Calculated properties

formula, space group, case, functional, remark, result
GaBNP, -, "In substituting for Ga in a sheet, 1 in 8", r2SCAN meta-GGA, -, substitutional energy 0.87 eV
(010)-oriented Ba₂GeO₂S₂ surface, No. 11, 15.3 Å film, HSE06 hybrid DFT, -, mean nearest-neighbor separation 2.132 angstrom; film thickness measured between the outermost atomic centers 14.35 angstrom; shortest interatomic contact 1.752 angstrom
(010)-oriented Mo₂Si₃C₅ surface, No. 44, 7.6 Å film, r2SCAN meta-GGA, -, DOS near EF (about ±0.2 eV) 0.276 states/eV per atom
(100)-oriented CoAgAl₂ surface, No. 119, 11.0 Å film, v2-sregTM, -, electron work function 4.09 eV
Sr3PbTe4, P4/mmm, -, PET-OMAD-S (machine-learned potential), -, formation energy from the elements -1.39 eV per atom
CsSr₂O₆I, No. 146, -, r2SCAN meta-GGA, doubtful: two programs disagree under PBEsol, mean nearest-neighbor separation 2.094 angstrom
(010)-oriented MnAlSi surface, No. 62, 9.1 Å film, DFT-LDA, -, electron work function 4.27 eV
(100)-oriented CsCaMnCl₆ surface, No. 5, 13.8 Å film, r2SCAN+rVV10, -, largest atomic spin magnetic moment 3.757 μ_B